Calculations on NbSSe [P63mc, hexagonal] with r2SCAN+rVV10 yield an E_form of -1.1 eV/atom. With r2SCAN+rVV10, we obtain for laurionite-type HIOSr an E_form of -2.1 eV/atom. With r2SCAN+U, we obtain for potassium sodium nickel oxide (KNa2Ni3O6) [C2/m, monoclinic] a mean atomic volume of 10 Å³ per atom. With r2SCANh, we obtain for stolzite (O4PbW) an E_form of -2.0 eV/atom. Experimentally, it has a formation enthalpy of -268.1 kcal/mol (stolzite).